We ran DFT-r2SCAN on Mg2TaPt3 in P4/mmm and found that its G is 77.4 GPa and its Young's modulus of elasticity is 200 GPa.
We ran DFT-r2SCAN on ZrRuGe in P4/nmm and found that its G is 64 GPa and its Young's modulus of elasticity is 166 GPa.
When TiNi2Zn in Fm-3m is calculated with DFT-r2SCAN, the G is 60.1 GPa and the Young's modulus of elasticity is 162 GPa.
When WMoO6 in P21/c is calculated with r²SCAN+U, the G is 47.3 GPa and the Young's modulus of elasticity is 101 GPa.
We ran DFT-r2SCAN on OsSbAs in P21/c and found that its G is 111 GPa and its Young's modulus of elasticity is 270 GPa.
We ran r²SCAN+rVV10 on CdSi4P4Cl2 in P63mc and found that its G is 24 GPa and its Young's modulus of elasticity is 59 GPa.
When LaRh in Cmcm is calculated with DFT-r2SCAN, the G is 19 GPa and the Young's modulus of elasticity is 54 GPa.
When Zr2Co in I4/mcm is calculated with DFT-r2SCAN, the G is 28 GPa and the Young's modulus of elasticity is 78 GPa.
When LiScBe2Si2 in P-3m1 is calculated with DFT-r2SCAN, the G is 76 GPa and the Young's modulus of elasticity is 177 GPa.
We ran DFT-r2SCAN on Ba3Zr3O6(BO3)2 in P-62m and found that its G is 47.8 GPa and its Young's modulus of elasticity is 128 GPa.
When Th2SnN2Br in P4/nmm is calculated with DFT-r2SCAN, the G is 38 GPa and the Young's modulus of elasticity is 95 GPa.
We ran DFT-r2SCAN on LaMgGa in Imma (spin-restricted) and found that its G is 34.5 GPa and its Young's modulus of elasticity is 85.2 GPa.
We ran DFT-r2SCAN on SrAs in P-62m and found that its G is 26 GPa and its Young's modulus of elasticity is 66 GPa.
We ran DFT-r2SCAN on Ta3Mo2C4 in P-3m1 (no spin) and found that its G is 142 GPa and its Young's modulus of elasticity is 369 GPa.
When CrNiSi in Pnma (spin-restricted) is calculated with DFT-r2SCAN, the G is 85 GPa and the Young's modulus of elasticity is 228 GPa.
We ran r²SCAN+rVV10 on MgThF6 in R-3 (spin-restricted) and found that its G is 19 GPa and its Young's modulus of elasticity is 45 GPa.